Simulation summary

Compound; System; Theory; Remark; Average per-bond F–Hf ICOHP of introduced fluorine (coordinated by 2 Hf, at least one exceeding its height by more than 0.6 Å) [eV]; Mean fluorine–hafnium bond order from ICOBI for added fluorine that is 2-fold coordinated by hafnium and sits over 0.6 Å below at least one of those atoms
a rearranged form of bare monoclinic HfO2(001), after adsorbing 17.1 HF per nm²; 1.05 nm² cell; r2SCAN+rVV10; "a rebuilt layer, which a real surface needn't reach; from a provisional projection"; -3.77; 0.38